First-principles data

Task: estimate the r²SCAN+U result for Cu₄PtO₅ (space group P2/m, monoclinic).
Answer: mean net atomic charge of Cu from Bader analysis 1.11 e, mean net atomic charge of Pt from Bader analysis 0.88 e and mean net atomic charge of O from Bader analysis -1.06 e

Task: estimate the r2SCAN result for BaPt₄Au₈ (space group I4/mmm, tetragonal).
Answer: mean net atomic charge of Ba from Bader analysis 1.41 e, mean net atomic charge of Pt from Bader analysis -0.21 e and mean net atomic charge of Au from Bader analysis -0.07 e

Q: What does r2SCAN give for CeRu₃Si₂ (space group P6/mmm, hexagonal)?
A: The mean net atomic charge of Ce from Bader analysis is 1.58 e, the mean net atomic charge of Ru from Bader analysis is -0.86 e and the mean net atomic charge of Si from Bader analysis is 0.51 e.

Task: estimate the r²SCAN+rVV10 result for Ca₅Sn₃Br₁₆ (space group Cm, monoclinic).
Answer: mean net atomic charge of Ca from Bader analysis 1.56 e, mean net atomic charge of Sn from Bader analysis 1.19 e and mean net atomic charge of Br from Bader analysis -0.71 e

Task: estimate the r2SCAN result for K₂CaCeO₄ (space group P2/m, monoclinic).
Answer: mean net atomic charge of K from Bader analysis 0.81 e, mean net atomic charge of Ca from Bader analysis 1.55 e, mean net atomic charge of Ce from Bader analysis 2.25 e and mean net atomic charge of O from Bader analysis -1.36 e

Task: estimate the r2SCAN result for TlGeClF₆ (space group P1, triclinic).
Answer: mean net atomic charge of Tl from Bader analysis 1.78 e, mean net atomic charge of Ge from Bader analysis 2.79 e, mean net atomic charge of Cl from Bader analysis -0.32 e and mean net atomic charge of F from Bader analysis -0.71 e

Task: estimate the r2SCAN result for Pd₈Pt₂Sn (space group C2/m, monoclinic).
Answer: mean net atomic charge of Pd from Bader analysis -0.07 e, mean net atomic charge of Pt from Bader analysis -0.19 e and mean net atomic charge of Sn from Bader analysis 0.95 e

Q: What does r2SCAN give for Sc₂Cu₂Ga₃ (space group Cmcm, orthorhombic)?
A: The mean net atomic charge of Sc from Bader analysis is 1.55 e, the mean net atomic charge of Cu from Bader analysis is -0.47 e and the mean net atomic charge of Ga from Bader analysis is -0.72 e.

Task: estimate the r2SCAN result for KV₂O₄(IO₃)₃ (space group Ima2, orthorhombic).
Answer: mean net atomic charge of K from Bader analysis 0.92 e, mean net atomic charge of V from Bader analysis 2.34 e, mean net atomic charge of I from Bader analysis 2.73 e and mean net atomic charge of O from Bader analysis -1.06 e

Q: What does r²SCAN+rVV10 give for K₂CrHf₂Se₆ (space group C2/m, monoclinic)?
A: The mean net atomic charge of K from Bader analysis is 0.81 e, the mean net atomic charge of Cr from Bader analysis is 1.17 e, the mean net atomic charge of Hf from Bader analysis is 2.11 e and the mean net atomic charge of Se from Bader analysis is -1.17 e.

Task: estimate the r²SCAN+rVV10 result for Fr4CrPo4 (space group I-42m).
Answer: mean net atomic charge of Fr from Bader analysis 0.74 e, mean net atomic charge of Cr from Bader analysis 0.86 e and mean net atomic charge of Po from Bader analysis -0.96 e

Q: What does r2SCAN give for PbP₂O₆ (space group P2₁/c, monoclinic)?
A: The mean net atomic charge of Pb from Bader analysis is 1.59 e, the mean net atomic charge of P from Bader analysis is 3.87 e and the mean net atomic charge of O from Bader analysis is -1.56 e.

Task: estimate the r2SCAN result for FeMo₆Se₈ (space group P1, triclinic).
Answer: mean net atomic charge of Fe from Bader analysis 0.85 e, mean net atomic charge of Mo from Bader analysis 0.82 e and mean net atomic charge of Se from Bader analysis -0.72 e

Task: estimate the r2SCAN result for ordered Sr₀.₅Ca₀.₅ (space group Pmmn, orthorhombic).
Answer: mean net atomic charge of Sr from Bader analysis 0.58 e and mean net atomic charge of Ca from Bader analysis -0.58 e

Q: What does r2SCAN give for RuIr₅Ga₄ (space group P4/mmm, tetragonal)?
A: The mean net atomic charge of Ru from Bader analysis is 0.34 e, the mean net atomic charge of Ir from Bader analysis is -0.74 e and the mean net atomic charge of Ga from Bader analysis is 0.84 e.

Task: estimate the r2SCAN result for Ca₃GaAl₃ (space group C2/m, monoclinic).
Answer: mean net atomic charge of Ca from Bader analysis 1.33 e, mean net atomic charge of Ga from Bader analysis -1.74 e and mean net atomic charge of Al from Bader analysis -0.75 e

Task: estimate the r2SCAN result for CoNi5 (space group C2/m).
Answer: mean net atomic charge of Co from Bader analysis 0.18 e and mean net atomic charge of Ni from Bader analysis -0.04 e

Q: What does r2SCAN give for CsKZnH₄ (space group Cmcm, orthorhombic)?
A: The mean net atomic charge of Cs from Bader analysis is 0.80 e, the mean net atomic charge of K from Bader analysis is 0.84 e, the mean net atomic charge of Zn from Bader analysis is 0.56 e and the mean net atomic charge of H from Bader analysis is -0.55 e.

Task: estimate the r²SCAN+rVV10 result for C₁₂H₁₆Cl₂CuN₄O₄ (space group P2₁/c, monoclinic).
Answer: mean net atomic charge of N from Bader analysis -1.33 e, mean net atomic charge of H from Bader analysis 0.33 e, mean net atomic charge of Cu from Bader analysis 1.24 e, mean net atomic charge of C from Bader analysis 0.43 e, mean net atomic charge of O from Bader analysis -1.21 e and mean net atomic charge of Cl from Bader analysis -0.77 e

Task: estimate the r2SCAN result for Sc₂FeCuC (space group P4/mmm, tetragonal).
Answer: mean net atomic charge of Sc from Bader analysis 1.61 e, mean net atomic charge of Fe from Bader analysis -0.01 e, mean net atomic charge of Cu from Bader analysis -1.32 e and mean net atomic charge of C from Bader analysis -1.89 e

Q: What does r²SCAN+rVV10 give for Mg₂SnBi (space group P1, triclinic)?
A: The mean net atomic charge of Mg from Bader analysis is 1.51 e, the mean net atomic charge of Sn from Bader analysis is -1.11 e and the mean net atomic charge of Bi from Bader analysis is -1.90 e.

Q: What does r2SCAN give for LaCoGa (space group C2/m, monoclinic)?
A: The mean net atomic charge of La from Bader analysis is 1.22 e, the mean net atomic charge of Co from Bader analysis is -0.70 e and the mean net atomic charge of Ga from Bader analysis is -0.52 e.

Q: What does r2SCAN give for TaIr₃ (space group P6₃/mmc, hexagonal)?
A: The mean net atomic charge of Ta from Bader analysis is 1.77 e and the mean net atomic charge of Ir from Bader analysis is -0.59 e.

Q: What does r2SCAN give for Sc₃Rh₂Ge₄ (space group C2/m, monoclinic)?
A: The mean net atomic charge of Sc from Bader analysis is 1.57 e, the mean net atomic charge of Rh from Bader analysis is -0.96 e and the mean net atomic charge of Ge from Bader analysis is -0.70 e.

Task: estimate the r2SCAN result for PdPtP (space group Pnma).
Answer: mean net atomic charge of Pd from Bader analysis 0.07 e, mean net atomic charge of Pt from Bader analysis -0.28 e and mean net atomic charge of P from Bader analysis 0.21 e

Task: estimate the r²SCAN+rVV10 result for Rb₃Ce₃PuS₈ (space group R3̄m, rhombohedral).
Answer: mean net atomic charge of Rb from Bader analysis 0.81 e, mean net atomic charge of Ce from Bader analysis 1.93 e, mean net atomic charge of Pu from Bader analysis 1.89 e and mean net atomic charge of S from Bader analysis -1.27 e

Task: estimate the r2SCAN result for Sr₂InNbO₆ (space group C2/m, monoclinic).
Answer: mean net atomic charge of Sr from Bader analysis 1.63 e, mean net atomic charge of In from Bader analysis 1.98 e, mean net atomic charge of Nb from Bader analysis 2.86 e and mean net atomic charge of O from Bader analysis -1.35 e

Task: estimate the r²SCAN+rVV10 result for Y3Zr2N4 (space group P-3m1).
Answer: mean net atomic charge of Y from Bader analysis 1.33 e, mean net atomic charge of Zr from Bader analysis 2.07 e and mean net atomic charge of N from Bader analysis -1.97 e

Task: estimate the r2SCAN result for La₂Ge₃ (space group Immm, orthorhombic).
Answer: mean net atomic charge of La from Bader analysis 1.42 e and mean net atomic charge of Ge from Bader analysis -0.95 e

Q: What does r2SCAN give for Ti₁₂In₃Sb (space group Pmmm, orthorhombic)?
A: The mean net atomic charge of Ti from Bader analysis is 0.58 e, the mean net atomic charge of In from Bader analysis is -1.71 e and the mean net atomic charge of Sb from Bader analysis is -1.81 e.

Q: What does r2SCAN give for Ba₂Mg₁₅Ag₂ (space group R3̄m, rhombohedral)?
A: The mean net atomic charge of Ba from Bader analysis is 1.07 e and the mean net atomic charge of Ag from Bader analysis is -1.48 e.

Task: estimate the r²SCAN+rVV10 result for C₁₈H₁₄ClNO₄ (space group P1̄, triclinic).
Answer: mean net atomic charge of C from Bader analysis 0.26 e, mean net atomic charge of H from Bader analysis 0.12 e, mean net atomic charge of O from Bader analysis -1.18 e, mean net atomic charge of N from Bader analysis -1.29 e and mean net atomic charge of Cl from Bader analysis -0.30 e